AgZnPO$_4$ (I-4, no. 82)
functional: r2SCAN+D3(BJ)
softest optical mode frequency at q = 0 (negative if unstable): 79.10 cm⁻¹
average ε$_∞$: 2.913
zero-frequency electronic refractive index (directional average): 1.707
birefringence (n$_e$ − n$_o$): -0.012

L12 TiCo3 (Pm-3m), -0.75% biaxial strain in the (001) plane
functional: DFT-r2SCAN
remark: doubtful
softest optical mode frequency at q = 0 (negative if unstable): 185.3 cm⁻¹

MgCdPbZnSe4 (I-4), +1% uniaxial strain along [110]
functional: DFT-PBEsol
softest optical mode frequency at q = 0 (negative if unstable): 38.44 cm⁻¹
average ε$_∞$: 7.200
zero-frequency electronic refractive index (directional average): 2.683

Mo$_2$GaC MAX phase (P6$_3$/mmc, no. 194), ε$_{biax}$ = -1% in the (0001) plane
functional: DFT-HSE06
softest optical mode frequency at q = 0 (negative if unstable): 80.05 cm⁻¹

TiZrBi (I4/mmm, no. 139)
functional: DFT-r2SCAN
softest optical mode frequency at q = 0 (negative if unstable): 62.95 cm⁻¹

In3Al2P3As2 (R3m), at 6 GPa
functional: DFT-r2SCAN
softest optical mode frequency at q = 0 (negative if unstable): 33.17 cm⁻¹

CaPb$_2$SnTe$_4$ (P4/mmm, no. 123), +2.4% (001) biaxial strain, out-of-plane dimension fixed
functional: DFT-r2SCAN
softest optical mode frequency at q = 0 (negative if unstable): -64.76 cm⁻¹

InBi (P4/nmm, no. 129), +1.5% [100]/[001] shear strain
functional: HSEsol
softest optical mode frequency at q = 0 (negative if unstable): 42.79 cm⁻¹

Mg$_2$SiO$_4$ (Cmc2$_1$, no. 36), ε$_{biax}$ = -1.2% in the (001) plane
functional: DFT-r2SCAN
softest optical mode frequency at q = 0 (negative if unstable): 109.0 cm⁻¹
average ε$_∞$: 3.070
zero-frequency electronic refractive index (directional average): 1.752
observed: unstrained Mg2SiO4 (forsterite): refractive index 1.67 (at 589 nm, single value for birefringent crystal)

ZrSSe (C2/m, no. 12)
functional: r2SCAN+rVV10
softest optical mode frequency at q = 0 (negative if unstable): 61.40 cm⁻¹

Ti$_2$NiAu (P4mm, no. 99), ε$_{biax}$ = +2.4% in the (100) plane
functional: DFT-r2SCAN
softest optical mode frequency at q = 0 (negative if unstable): 115.4 cm⁻¹

Rh$_2$In$_3$ (P-3m1, no. 164)
functional: MACE-MPA-0 (machine-learned potential)
softest optical mode frequency at q = 0 (negative if unstable): 93.80 cm⁻¹

Cd$_3$Hg$_3$S$_2$Se$_4$ (P-3m1, no. 164)
functional: DFT-r2SCAN
softest optical mode frequency at q = 0 (negative if unstable): -86.60 cm⁻¹

MoSSe (Cm, no. 8), ε$_{biax}$ = +1.5% in the (100) plane
functional: r2SCAN+D3(BJ)
softest optical mode frequency at q = 0 (negative if unstable): 120.5 cm⁻¹

CaMg5Se6 (C2/m), +1% biaxial strain in the (100) plane
functional: DFT-r2SCAN
softest optical mode frequency at q = 0 (negative if unstable): 89.21 cm⁻¹
average ε$_∞$: 5.690
zero-frequency electronic refractive index (directional average): 2.385

AlLaZnIn$_2$ (I4mm, no. 107)
functional: DFT-PBEsol
softest optical mode frequency at q = 0 (negative if unstable): 59.81 cm⁻¹
phonon-limited basal-plane resistivity at 300 K: 17.50 μΩ-cm
ρ$_c$ (phonon-limited, 300 K): 33.76 μΩ-cm
electron-phonon coupling strength λ: 0.212
mean free path of electrons at 300 K: 14.09 nm

Rb$_2$HfBr$_4$I$_2$ (C2/m, no. 12), in the unit cell of Rb$_2$TiBr$_4$I$_2$
functional: DFT-r2SCAN
softest optical mode frequency at q = 0 (negative if unstable): 14.75 cm⁻¹

Li2Ga2Se3Te (C2), -1% biaxial strain in the (010) plane
functional: DFT-r2SCAN
softest optical mode frequency at q = 0 (negative if unstable): 67.57 cm⁻¹
average ε$_∞$: 5.724
zero-frequency electronic refractive index (directional average): 2.393

Cd4Zn2Se5Te (P3m1), at 2 GPa
functional: DFT-r2SCAN
softest optical mode frequency at q = 0 (negative if unstable): 19.93 cm⁻¹

MgZn$_5$S$_3$Se$_3$ (P3m1, no. 156)
functional: DFT-r2SCAN
softest optical mode frequency at q = 0 (negative if unstable): 32.90 cm⁻¹
average ε$_∞$: 5.508
zero-frequency electronic refractive index (directional average): 2.347
birefringence (n$_e$ − n$_o$): -0.014

TlRbBi$_2$S$_4$ (C2, no. 5)
functional: PET-OMAD-S (machine-learned potential)
softest optical mode frequency at q = 0 (negative if unstable): 25.42 cm⁻¹

Pb2Hg4Se3S3 (P1), +3% biaxial strain in the (001) plane, other dimensions held
functional: DFT-PBEsol
softest optical mode frequency at q = 0 (negative if unstable): 17.54 cm⁻¹
average ε$_∞$: 9.429
zero-frequency electronic refractive index (directional average): 3.071

gupeiite (Fe$_3$Si), -1.6% [001] uniaxial strain
functional: PET-OMat-S (machine-learned potential)
softest optical mode frequency at q = 0 (negative if unstable): 250.8 cm⁻¹

BaSrGe4As4 (P2/m)
functional: vdW-DF3-opt1
softest optical mode frequency at q = 0 (negative if unstable): 30.86 cm⁻¹

Hg$_2$CdSeTe$_2$ (Cm, no. 8)
functional: Stillinger-Weber (force field)
softest optical mode frequency at q = 0 (negative if unstable): 51.44 cm⁻¹

CdS (R3m, no. 160)
functional: DFT-PBEsol
softest optical mode frequency at q = 0 (negative if unstable): 33.96 cm⁻¹

Sn$_3$Si$_7$ (R3m, no. 160)
functional: DFT-r2SCAN
softest optical mode frequency at q = 0 (negative if unstable): 45.03 cm⁻¹

V$_2$PtC (R3m, no. 160)
functional: DFT-PBEsol
softest optical mode frequency at q = 0 (negative if unstable): 118.7 cm⁻¹

K3In2Br5 (I4/mmm), +1.12% shear strain between [110] and [001]
functional: DFT-r2SCAN
softest optical mode frequency at q = 0 (negative if unstable): 12.00 cm⁻¹

MgZn$_2$SSe$_2$ (Cmc2$_1$, no. 36)
functional: DFT-r2SCAN
softest optical mode frequency at q = 0 (negative if unstable): 59.98 cm⁻¹

LaGaSe$_2$ (Pmn2$_1$, no. 31)
functional: DFT-r2SCAN
softest optical mode frequency at q = 0 (negative if unstable): 46.22 cm⁻¹

Zr$_4$Ta$_4$Al$_3$Ga (Amm2, no. 38)
functional: PET-OMAD-S (machine-learned potential)
softest optical mode frequency at q = 0 (negative if unstable): 41.77 cm⁻¹